First-principles data

WFeCa$_2$O$_6$ (space group P$\bar{1}$, triclinic) / r2SCAN+U / average electron effective mass: 2.40 m_0
Al$_2$AsO$_7$H$_3$ (space group C2/m, monoclinic) / DFT-r2SCAN / average electron effective mass: 0.53 m_0
V$_2$OF$_5$ (space group P1, triclinic) / r2SCAN+U / average electron effective mass: 11.00 m_0
FeCoS$_2$ (space group Aem2, orthorhombic) / r2SCAN+rVV10 / average electron effective mass: 4.20 m_0
ReNaH$_2$Cl$_8$ (space group P$\bar{1}$, triclinic) / r2SCAN+rVV10 / average electron effective mass: 4.10 m_0
ScBi$_2$TlO$_6$ (space group R3, rhombohedral) / DFT-r2SCAN / average electron effective mass: 1.60 m_0
TiMnCsBr$_6$ (space group C2, monoclinic) / r2SCAN+U+rVV10 / average electron effective mass: 12.00 m_0
SrLi$_2$SiO$_4$ (space group I$\bar{4}$2m, tetragonal) / DFT-r2SCAN / average electron effective mass: 0.52 m_0
C$_{14}$H$_{14}$O$_4$ (space group P$\bar{1}$, triclinic) / r2SCAN+rVV10 / average electron effective mass: 16.00 m_0
GaBaLiN$_2$ (space group C2/m, monoclinic) / DFT-r2SCAN / average electron effective mass: 0.27 m_0
NpLi$_3$Br$_8$ (space group C2/m, monoclinic) / r2SCAN+rVV10 / average electron effective mass: 6.80 m_0
CaLiSb (space group Pnma, orthorhombic) / DFT-r2SCAN / average electron effective mass: 0.51 m_0
C$_{11}$H$_9$Cl$_2$N$_3$O (space group P$\bar{1}$, triclinic) / r2SCAN+rVV10 / average electron effective mass: 6.80 m_0
Pu$_3$Li$_4$AsS$_8$ (space group R$\bar{3}$m, rhombohedral) / DFT-r2SCAN / average electron effective mass: 8.10 m_0
K2ScNpS4 (space group P2/m) / r2SCAN+rVV10 / average electron effective mass: 0.49 m_0
TiAg$_2$F$_6$ (space group P$\bar{3}$1m, trigonal) / DFT-r2SCAN / average electron effective mass: 9.50 m_0
C6H18HgMnN4Sb2Se5 (space group P-1) / r2SCAN+rVV10 / average electron effective mass: 0.70 m_0
cubic Cs2I6Ta (space group Fm-3m) / r2SCAN+rVV10 / average electron effective mass: 1.50 m_0
CoP$_4$O$_{12}$ (space group P2$_1$, monoclinic) / r2SCAN+U / average electron effective mass: 28.00 m_0
C$_{12}$H$_{11}$N$_3$O$_4$ (space group P2$_1$, monoclinic) / r2SCAN+rVV10 / average electron effective mass: 3.80 m_0
RbNaY2Cl8 (space group P2/m) / r2SCAN+rVV10 / average electron effective mass: 1.90 m_0
CsGeVI$_6$ (space group C2, monoclinic) / r2SCAN+U+rVV10 / average electron effective mass: 9.30 m_0
IrZnSr$_2$O$_6$ (space group I4/m, tetragonal) / DFT-r2SCAN / average electron effective mass: 2.00 m_0
IrHfCaO$_6$ (space group P$\bar{3}$1c, trigonal) / DFT-r2SCAN / average electron effective mass: 3.90 m_0